First-principles data

## Nb₅MoRu₂ [I4/mmm, tetragonal]
r²SCAN results
interband contribution to ε2 at 3 eV: 21
interband contribution to ε2 at 5 eV: 17